DFT results

compound  space group  functional  theoretical band gap [eV]
Au3AlSbP  P21/m  r2SCAN meta-GGA  0.0